LDA predicts that ZrNa₂SeO₆ (space group R3̄, No. 148) (biaxial ε_∥ = -2%, (0001) plane) has a calculated band gap E_g of 2.2 eV. r²SCAN+D3(BJ) predicts that C5H8F4N2O (space group C2/c) has a calculated band gap E_g of 4.9 eV. vdW-DF-C09 gives Mo₂TaZrS₈ (space group Pmm2, No. 25) (biaxial ε_∥ = -1%, (010) plane) a calculated band gap E_g of 0.0 eV. HSE06+D3(BJ) predicts that lead(IV) fluoride (space group I4̄3m, No. 217) (under 2 GPa pressure) has a calculated band gap E_g of 1.8 eV. r2SCAN gives RuHf₅ (space group P4/mmm, No. 123) (in the Nb₅Ru lattice) a calculated band gap E_g of 0.0 eV. vdW-DF-cx predicts that SrCd5Bi4 (space group P-3m1) has a calculated band gap E_g of 0.0 eV. HSE06+D3 predicts that C₂H₄S₂ (space group Pna2₁, No. 33) has a calculated band gap E_g of 3.2 eV. r2SCAN predicts that Mn₂VSi (space group P4/mmm, No. 123) (biaxial ε_∥ = +1.5%, (001) plane) (remark: doubtful) has a calculated band gap E_g of 0.0 eV.